amorphous SiO2 with 4.1 OH per nm², band of the O-H stretch of hydrogen-bonded OH bonded to Si (the higher in wavenumber of 2 such; one mode per cell) at the reacting site after the step O-H* + SiH3(NiPr2) → O-SiH3* + HNiPr2, 1.5 nm² cell by rev-vdW-DF2 (remark: not checked against measurements; one small patch, and a learned potential made the glass; the product may have lower forms) => infrared intensity per cell for polarization perpendicular to the surface 13 km/mol
Si(110) covered with hydrogen except at the reacting site, band of the twist of SiH2 bonded to two Si (mixed with the rock of SiH3 bonded to Si; one mode per cell) at the reacting site before the step Si2H5* → SiH* + SiH4(g) (at two bonded surface atoms (Si-Si2H5 and Si-H)), 1.3 nm² surface cell by PBEsol (remark: not checked against measurements) => infrared intensity per cell for polarization perpendicular to the surface 5.2 km/mol